Computed values

Q: What does HSE06 hybrid DFT give for NaCl-type GaTe (shear strain of +4.5% between the [001] and [110] directions)?
A: The density of states within about 0.2 eV of the Fermi level is 0.390 states/eV per atom, the mean Fermi velocity is 11.39 10⁵ m/s, the energy relative to the unstrained cell is -0.487 meV/atom and the shear stress is 0.170 GPa.